{"compound": "MoNbVSi6", "space_group": "#3", "method": "DFT-PBE", "average nearest-neighbor distance at the 10-coordinate Mo site [angstrom]": 2.652}